Calculated properties

When orthorhombic CsRbCd2SbBi in #25 (1 + 1 superlattice) is calculated with r2SCAN (remark: doubtful: the k-mesh, or the interpolation on it, may be too coarse), the density of states within about 0.4 eV of the Fermi level is 0.117 states/eV per atom. We ran PET-MAD-S 1.6 (machine-learned potential) on monoclinic TiNbW2C3 in #8 (1 + 1 superlattice) and found that its volume is 12 Å³/atom. We ran HSE06 on tetragonal VZnAlGa in #119 (1 + 1 superlattice) and found that its calculated band gap is 0.0 eV. We ran r2SCAN on tetragonal Ni4Si in #87 and found that its density of states within about 0.4 eV of the Fermi level is 1.123 states/eV per atom. When orthorhombic TiMnV4Mo2 in #47 (1 + 1 superlattice) is calculated with r2SCAN, the volume is 14 Å³/atom. When orthorhombic RuAl2 in #62 is calculated with r2SCAN, the density of states within about 0.4 eV of the Fermi level is 0.361 states/eV per atom. We ran PBEsol on Nb2Co3Ru in R-3m and found that its elastic Debye temperature is 487.9 K. We ran PBEsol on Ag2SnAsSe4 in P1 and found that its calculated band gap is 0.0 eV.